{"compound": "an O vacancy with added Cl near the interface of orthorhombic HfO2(100) on amorphous SiO2", "system": "0.7 Å into the orthorhombic HfO2 from interface 1", "method": "HISS", "remark": "one site in one model; the same calculation in HSE06 missed its lab check", "trap level E_t(+1/-1) referenced to E_V of orthorhombic HfO2 [eV]": 6.28}